DFT results

Formula & System & Functional & Remark & Thermochemical reaction threshold ΔE(0 K) [eV] \\
\hline
the gas-phase ion-pair formation e⁻ + GaH2(NH3) → GaH(NH3)⁺ + H⁻ + e⁻ & - & ωB97M-V//ωB97X-D3(BJ) & not checked against measurements & 8.17 \\
reaction PHCl(g) + e⁻ → PH⁺(g) + Cl⁻(g) + e⁻ & - & r2SCAN-D4//ωB97X-D3(BJ) & not checked against measurements & 10.20 \\
the gas-phase dissociative electron attachment e⁻ + InMeF2 → InMeF + F⁻ & - & B2GP-PLYP-D3(BJ)//ωB97X-D3(BJ) & not checked against measurements & 1.36 \\
the gas-phase dissociative ionization e⁻ + Mo(EtCp)(CO)2 → Mo(EtCp)(CO)⁺ + CO + 2 e⁻ & - & B2GP-PLYP-D3(BJ)//ωB97X-D3(BJ) & not checked against measurements & 8.50 \\
e + Sn(CF$_{3}$) → Sn+ + CF$_{3}$- + e (ion-pair production, gas phase) & - & B2GP-PLYP-D3(BJ)//ωB97X-D3(BJ) & not checked against measurements & 7.67 \\
gas-phase EI fragmentation AgCl(C$_{2}$H$_{4}$) + e⁻ → [Ag(C$_{2}$H$_{4}$)]⁺ + Cl + 2e⁻ & - & r2SCAN-D4//ωB97X-D3(BJ) & not checked against measurements & 10.51 \\
gas-phase reaction e + ZrF(OH) → OH⁺ + ZrF + 2e & - & CCSD(T)//ωB97X-D3(BJ) & not checked against measurements; a ground state's spin is unsure & 18.31 \\
gas-phase EI fragmentation MoOClI + e⁻ → [MoClI]⁺ + O + 2e⁻ & - & r2SCAN-D4//ωB97X-D3(BJ) & not checked against measurements & 14.97 \\
gas-phase dissociative electron attachment e⁻ + Mo(NtBu)(OH) → Mo(OH)⁻ + NtBu & - & ωB97M-V//ωB97X-D3(BJ) & not checked against measurements & 4.00 \\
the gas-phase dissociative ionization e⁻ + La(iPr-fmd)2 → La(iPr-fmd)⁺ (rearranged) + iPr-fmd + 2 e⁻ & iPr-fmd: N,N'-diisopropylformamidinato & ωB97M-V//ωB97X-D3(BJ) & not checked against measurements & 9.27 \\
gas-phase dissociative ionization e⁻ + BMe2(NHMe) → BMe(NHMe) + CH3⁺ + 2 e⁻ & - & r2SCAN-D4//ωB97X-D3(BJ) & not checked against measurements & 14.18 \\
gas-phase reaction e + AlH(SiH$_{3}$) → SiH$_{3}$⁺ + AlH + 2e & - & PBE0-D3(BJ)//ωB97X-D3(BJ) & not checked against measurements & 9.90 \\
gas-phase dissociative ionization e⁻ + IrMe(CO) → Ir(CO)⁺ + CH3 + 2 e⁻ & - & CCSD(T)//ωB97X-D3(BJ) & not checked against measurements; includes a large, rough spin-orbit shift & 11.08 \\
the gas-phase dissociative electron attachment e⁻ + TiCl2(NH2)2 → TiCl(NH2)2 + Cl⁻ & - & CCSD(T)//ωB97X-D3(BJ) & not checked against measurements; some of this molecule's thresholds have a large triples correction & 0.84 \\
gas-phase dissociative ionization e⁻ + Ru(allyl)2 → Ru(allyl)⁺ + allyl + 2 e⁻ & - & ωB97M-V//ωB97X-D3(BJ) & not checked against measurements; unsure, as CCSD(T) disagrees; a ground state's spin is unsure & 9.55 \\
electron-induced ion-pair dissociation of gaseous Ti(SiH$_{3}$)$_{4}$ into SiH$_{3}$⁻ and rearranged Ti(SiH$_{3}$)$_{3}$⁺ & - & ωB97M-V//ωB97X-D3(BJ) & not checked against measurements; unsure, as CCSD(T) disagrees & 5.65 \\
gas-phase EI fragmentation InF$_{2}$Cl + e⁻ → [InF$_{2}$]⁺ + Cl + 2e⁻ & - & CCSD(T)//ωB97X-D3(BJ) & not checked against measurements & 12.63 \\
Cl⁺ fragment ion production via e⁻ + ReO$_{2}$Cl → ReO$_{2}$ + Cl⁺ + 2e⁻ in the gas phase & - & B2GP-PLYP-D3(BJ)//ωB97X-D3(BJ) & not checked against measurements & 17.83 \\
gas-phase EI fragmentation SO$_{2}$Cl$_{2}$ + e⁻ → [SOCl$_{2}$]⁺ + O + 2e⁻ & - & B2GP-PLYP-D3(BJ)//ωB97X-D3(BJ) & not checked against measurements & 14.65 \\
gas-phase dissociative electron attachment e⁻ + AlMeBr → AlBr + CH3⁻ & - & r2SCAN-D4//ωB97X-D3(BJ) & not checked against measurements & 1.74 \\
reaction GaClI$_{2}$(g) + e⁻ → GaClI⁺(g) + I⁻(g) + e⁻ & - & CCSD(T)//ωB97X-D3(BJ) & not checked against measurements & 7.57 \\
electron-attachment-induced fragmentation of vapor-phase WClBr$_{2}$ into WClBr⁻ and neutral Br & - & B2GP-PLYP-D3(BJ)//ωB97X-D3(BJ) & not checked against measurements; a ground state's spin is unsure & 2.07 \\
OH⁻ + SnF$_{2}$(OH) fragmentation channel in DEA to gaseous SnF$_{2}$(OH)$_{2}$ & - & r2SCAN-D4//ωB97X-D3(BJ) & not checked against measurements & 1.88 \\
reaction GaH(NH$_{3}$)(g) + e⁻ → Ga(NH$_{3}$)⁺(g) + H⁻(g) + e⁻ & - & B2GP-PLYP-D3(BJ)//ωB97X-D3(BJ) & not checked against measurements & 7.18 \\